DFT results

Compound & Symmetry & Case & Method & Remark & Result \\
\hline
amorphous InGaZnO_x (In/Ga/Zn molar ratio 1/3/6) & - & O atom (bonded to 1 Ga and 3 Zn; 3.00 Å from the defect) at interstitial H (charge -1; as H on metal; nearest metals Ga at 1.6 Å, Zn at 1.9 Å, Zn at 2.6 Å, Ga at 2.7 Å and Ga at 3.1 Å) & LAK on r2SCAN geometries & such values missed their lab check; a learned potential made the glass; usually not the lowest form at this charge & C_Q (e²qQ/h) of ¹⁷O 2.36 MHz \\
β-phase Si3N4 (0001) surface functionalized with NH2 at 6.0 groups/nm² and NH at 6.0 groups/nm² & - & etch step (*N)2(*NH)SiCl + HF(g) → (*N)2SiClF···*NH2 (HF adding across the Si-N back bond (to *NH)), in-plane cell area of 1.50 nm² & HSE06-D3(BJ)//r2SCAN+rVV10 with a CCSD(T) cluster correction & not checked against measurements & pre-reaction adsorption energy (negative = favorable) -0.69 eV; reaction energy from separated reactants to product 0.39 eV \\
Cl-covered Ge(111) & - & reaction SiH4(g) + Cl* → SiH3* + HCl(g) (exchange with a surface group; the two bonds swap partners) at a surface Ge atom, 1.25 nm² cell & transition-state theory on HSE06-D3(BJ)//r2SCAN+rVV10 & not checked against measurements & log10 of the reaction rate per free site in s⁻¹ from the gas at 1 Torr and 300 °C -17.2; log10 of the reaction rate per free site in s⁻¹ from the gas at 1 Torr and 400 °C -14.2; log10 of the reaction rate per free site in s⁻¹ from the gas at 1 Torr and 500 °C -12.0; lg(k/s⁻¹), adsorbed state → TS, at 300 °C -10.3 \\
TaSi2 & P6222 & O atoms dispersed at random in the lattice interstices, defect-to-lattice-site ratio 3.2:100 & GGA-PBEsol & the interstitials may not be on their most stable site & typical O–O nearest-neighbor distance 4.52 angstrom; typical separation of O from its nearest Ta neighbour 2.24 angstrom; typical separation of O from its nearest Si neighbour 1.69 angstrom; typical Ta–Ta nearest-neighbor distance 3.22 angstrom; typical separation of Ta from its nearest Si neighbour 2.60 angstrom; typical Si–Si nearest-neighbor distance 2.55 angstrom \\
O interstitial in amorphous In-Ga-Zn-O (In:Ga:Zn = 10:1:1) & - & E_F = E_CBM, μ_O = ½E(O2), peroxide site, bond lengths at q = 0: O(1)–Zn 2.00 Å, O(1)–In 2.14 Å, O(2)–In 2.17 and 2.41 Å & HSE06 (relaxed in HSE06) & a learned potential made the glass; not checked against measurements, and a related check on crystals missed; one site in one model; a lower form of another sort isn't counted & formation energy of the defect in the -1 charge state 0.44 eV \\
gas-phase reaction Mo(OEt)5 → Mo(OH)(OEt)4 + C2H4 & - & - & transition-state theory on PBE0-D3(BJ) & not checked against measurements & log10 k_uni (s⁻¹) in the high-pressure limit at 200 °C -13.1; log10 k_uni (s⁻¹) in the high-pressure limit at 300 °C -8.4; log10 k_uni (s⁻¹) in the high-pressure limit at 400 °C -5.2 \\
monolayer WS2 with an adsorbed Al_4 cluster & - & lowest-energy geometry found, no chemical reaction with the support & GGA-PBEsol & the same calculation in r2SCAN+rVV10 missed its lab check & energy gain per atom on clustering of isolated adatoms (positive if clustering is favorable) 0.88 eV; energy cost of splitting off one atom as an isolated adatom 1.83 eV; E/atom above the bulk metal 1.61 eV; per-atom atomisation energy of the adsorbed cluster into gas-phase atoms, leaving the clean slab 2.20 eV; binding energy relative to separate adsorbed clusters of 2 and 2 atoms (positive if bound) 2.45 eV \\
the reaction CH2CCH* + O* → CHCCH* + OH* on Ru(10-11) & - & - & harmonic transition-state theory on optB88-vdW//rev-vdW-DF2 & the same calculation in rev-vdW-DF2 missed its lab check on barriers & lg(k_f/s⁻¹) at 200 °C, site-normalised, unit coverages -1.6; lg(k_f/s⁻¹) at 300 °C, site-normalised, unit coverages 1.0; lg(k_f/s⁻¹) at 400 °C, site-normalised, unit coverages 2.8; lg(k_rev/s⁻¹) at 300 °C, site-normalised, unit coverages 2.3 \\
additional H atom in a-Ru50Ta50 & - & in one cell, at the highest saddle of the easiest endless path, with nearby atoms Ru 1.74, Ta 1.88, Ta 1.90 Å away, without zero-point energy & r²SCAN & this method missed its lab check on diffusion barriers; for H in metallic glasses such barriers are mostly above the measured ones; a learned potential made the glass & overall activation barrier per atom for permeation from H2 in the gas phase 0.14 eV; activation energy for diffusion Q_d 0.60 eV \\
interstitial H2O (molecular or as 2 OH) in low-density amorphous InGaZnO4 (ρ = 4.75 g/cm³) & - & at a site beside a void where it rests at charge 0 as two hydroxyls, with O bonded to Zn at 2.01 Å, In at 2.29 Å, In at 2.30 Å, and O bonded to Ga at 1.91 Å, In at 2.35 Å & HSE & a learned potential made the glass; not checked against measurements, and a related check on crystals missed; one site in one model & energy of the dissociated state (two OH groups) relative to the molecular state -0.62 eV \\
diamond cubic Si & Fd-3m & complex formed by a substitutional Al impurity and a substitutional Al impurity, ground-state configuration in each charge state & DD-r2SCAN & the pair may not be bound & relaxation volume ΔV_rel of the -2 charge state, Fermi energy at the valence band edge 10.8 Å^3; relaxation volume ΔV_rel of the -2 charge state, Fermi energy at the conduction band edge 16.3 Å^3; linear strain dependence of the formation energy under in-plane biaxial tension on (001), defect charge -2, Fermi level pinned at the valence band edge -84 meV/%; formation energy change per unit tensile strain under [110] uniaxial stress, q = -2, E_F at the valence band maximum -40 meV/% \\
PtNbGe & Pnma & at the r2SCAN equilibrium geometry, lattice constants ordered b < a < c & r2SCAN + Boltzmann transport with a constant mean free path & this method missed its lab check & 1/(e·abs(mean R_H)) at 295 K 1.58 ×10²² cm⁻³; μ_H/λ at 295 K (mean free path λ in nm) 1.94 cm² V⁻¹ s⁻¹ \\
organosilicate glass (SiCOH) with two methyl groups to three Si (modelled as Si27C18O45H54) & - & reaction Si-CH3 + H2S → Si-SH + CH4 of one molecule with one Si-CH3 bond, at one 1.83 Å bond picked for a low transition state, with the attacked Si bonded to 3 O and 1 C, and the leaving C to 3 H and 1 Si at angles of 111°, 111° and 111° to the bond & PBE0-D3(BJ) on r2SCAN+rVV10 geometries & the glass is a bond-switching model & theoretical E_LUMO − E_HOMO at Γ for the starting cell without the molecule 7.88 eV; theoretical supercell band gap at Γ with the unreacted molecule nearby 6.67 eV; theoretical HOMO–LUMO gap of the transition-state cell at Γ 5.86 eV; theoretical band gap E_g of the simulation cell (Γ point, product) 6.69 eV \\
O site occupied by Cl in a stack of amorphous HfO2 between two TaN(001) contacts & - & distance to the outermost electrode plane 2.0 Å, interface 1, neighbours: 3 Hf, 1 Ta, sheet density 8.0×10¹³ cm⁻² & r²SCAN & one site in one model; not checked against measurements & E_form (E_F = electrode Fermi level, μ referenced to molecular Cl2 and O2) 4.39 eV \\
pristine (111) facet of Au & - & ordered monolayer of the thiol C4H10S (R-SH → RS* + ½ H2, R = butyl), grafting density 3.92 molecules/nm², 2 per simulation cell & optB88-vdW on rev-vdW-DF2 geometries & not checked against measurements; without the metal adatoms that real thiolates bind; without the herringbone reconstruction & average reaction energy per adsorbate (uncoated surface and gas as reference, negative = favourable) -0.91 eV \\
cassiterite (SnO2) & - & Ru substituting for Sn & DD-RSH-CAM & - & FWHM at 300 K of the luminescence from hole capture by a centre of charge 0 0.59 eV \\
pair of neutral Ga and Pt atoms in vacuum & - & ΔE = E_pair − ΣE_atom, lowest electronic state identified & scalar-relativistic r2SCAN & not checked against measurements; lacks spin-orbit coupling, which matters here & interaction energy at a separation of 1.6 Å 6.824 eV; interaction energy at a separation of 1.8 Å -0.593 eV; interaction energy at a separation of 2 Å -3.222 eV \\
amorphous Ta2O5 with 4.7 OH/nm² & - & reaction O-H* + MoF6 → O-MoF5* + HF, supercell area of 1.27 nm² & HSE06-D3(BJ)//r2SCAN+rVV10 & r2SCAN+rVV10 missed its lab check on barriers; a lower path may exist; a proton moves first, over the path's highest saddle; includes a surface proton's move; one patch of a glass that a learned potential made; other bonds change too; the slab has a lower form & surface reaction barrier starting from the adsorbed state 0.05 eV \\
zinc-blende SiC & - & Ir substituting for Si, ground-state configuration in each charge state & r²SCAN & not checked against measurements & E(+/0) - E_VBM 1.53 eV; pressure coefficient of ε(+1/0) − E_V 3 meV/GPa; ∂(E_CBM − ε(+1/0))/∂P -6 meV/GPa \\
H atom adsorbed on Ir(111) at an I precoverage of 6.8 nm⁻² & - & A = 1.03 nm² & r2SCAN+rVV10//rev-vdW-DF2 & the same calculation in rev-vdW-DF2 missed its lab check on clean surfaces & formation energy with H2(g) as the reference state -0.09 eV; shift in adsorption energy vs. the clean surface (positive if weaker) 0.53 eV \\
the gas-phase dissociative electron attachment e⁻ + SeH(NMe2) → SeH + NMe2⁻ & - & - & CCSD(T)//ωB97X-D3(BJ) & not checked against measurements & thermochemical reaction threshold ΔE(0 K) 1.54 eV \\
the reaction TiBr4* + SiH3* → TiBr3* + SiH3Br* on Si-terminated TiSi(210) (axes b < c < a) & - & - & harmonic transition-state theory on rev-vdW-DF2 & this method missed its lab check on barriers; a lower minimum lies just before the saddle & lg(k_f/s⁻¹) at 200 °C, site-normalised, unit coverages 4.7; lg(k_f/s⁻¹) at 300 °C, site-normalised, unit coverages 6.2; lg(k_f/s⁻¹) at 400 °C, site-normalised, unit coverages 7.2 \\
pristine tungsten (110) substrate & - & Cl atom (bonded to B, and to W of the surface; one of 3 alike) of intact adsorbed BCl3, at a coverage of 0.88/nm² & r2SCAN ΔSCF on r2SCAN+rVV10 geometries & its lab check passed, but had no case like this; at best metastable, as a reacted form is lower & Cl 2p3/2 BE (vs. E_F, one-point calibration to experiment) 199.70 eV \\
a (111) superlattice of perovskite SrTiO3 and SrSnO3 & - & 2 and 2 cation planes in turn, stress-free, space group Pc, pseudocubic axes a ≤ b ≤ c & r2SCAN+rVV10 & this method missed its lab check; omits the quantum motion that keeps real SrTiO3 non-polar & soft-mode wavenumber along a 112 cm⁻¹; wavenumber of the soft transverse optical phonon polarised along b 92 cm⁻¹; soft-mode frequency (E ∥ c) 92 cm⁻¹; soft-mode fraction of the ionic dielectric constant along a 0.10; Δε_soft/ε_ion along b 0.14; soft-mode fraction of the ionic dielectric tensor component ε_ion,cc 0.14 \\
amorphous hydrogenated silicon with 10 at.% hydrogen content (simulated as H12Si108) & - & reaction Si-Si + H2O → Si-OH + H-Si of one molecule with one Si-Si bond, at one 2.45 Å bond picked for a low transition state, with the attacked Si bonded to 1 H and 3 Si, and the leaving Si to 4 Si at angles of 109°, 119° and 122° to the bond & rev-vdW-DF2 on r2SCAN+rVV10 geometries & barely checked against measurements; a learned potential made the glass; some cells of the glass have a lower form; probably about 0.2 eV too low, to judge by coupled cluster on molecules & barrier height ΔE‡ relative to the infinitely separated molecule and glass 0.71 eV \\
AlPtZr & P-62c & r2SCAN-optimized geometry & GGA-PBEsol & - & specific Sharvin conductance, (0001) plane 0.495 ×10¹⁵ S/m²; specific Sharvin conductance, (10-10) plane 0.217 ×10¹⁵ S/m²; specific Sharvin conductance, (11-20) plane 0.222 ×10¹⁵ S/m²; specific Sharvin conductance, (10-11) plane 0.360 ×10¹⁵ S/m² \\
gas-phase dissociative ionization e⁻ + SnMe3(iPr) → SnMe2(iPr) + CH3⁺ + 2 e⁻ & - & - & ωB97M-V//ωB97X-D3(BJ) & not checked against measurements & thermochemical reaction threshold ΔE(0 K) 12.72 eV \\
pair of neutral N and Na atoms in vacuum & - & head-on impact, CM-frame energies, lowest electronic state obtained & scalar-relativistic PBE0 & not checked against measurements & distance of closest approach r_0 at E = 1000 eV 0.277 angstrom; distance of closest approach r_0 at E = 3000 eV 0.1523 angstrom \\
O vacancy near the amorphous-Al2O3/bixbyite-In2O3(001) interface & - & 1.1 Å into the amorphous Al2O3 from interface 2, total charge 0, reaction: the O vacancy + H2 → 2 H on its cations & r2SCAN+rVV10 & one path at one site in one model; an end point may not be fully relaxed; may include a change elsewhere in the stack; not checked against measurements & ΔE_IS vs. neutral site + H2(g) 0.55 eV; energy of the reaction-path end point relative to the neutral site and H2 at infinite separation -0.67 eV \\
C interstitial at the (111) twin boundary in MnP-type NiSi & - & interstitial site of lowest energy, 1 impurity atom per 1.14 nm² & r²SCAN & not checked against measurements & energy change on segregation from an interstitial site in bulk NiSi (negative if energetically favourable) -1.70 eV \\
polar dissociation of an isolated LuI2 molecule to LuI⁺ and I⁻ by electron impact & - & - & CCSD(T)//ωB97X-D3(BJ) & not checked against measurements & thermochemical reaction threshold ΔE(0 K) 7.04 eV \\
amorphous In-Ga-Zn oxide (In:Ga:Zn = 1:1:2) & - & In atom (neighbours O at 2.04, 2.12, 2.20 and 2.27 Å; nearest metal Zn at 2.99 Å; 2.3 Å from the defect) with the most spin in its sphere at an O vacancy (charge +1; the missing O was bonded to 1 In and 2 Zn; nearest metals Zn at 2.0 Å, Zn at 2.3 Å, In at 2.3 Å, Ga at 3.3 Å and Ga at 3.5 Å) & HSE06 on r2SCAN geometries & a learned potential made the glass; it may ionize in a larger cell; this form is never the stable one in HSE06 & s-projected atomic spin population (PAW sphere) 0.090 electrons; p-orbital spin population in the atom's PAW sphere 0.035 electrons; d-projected spin population within the atomic PAW sphere 0.008 electrons \\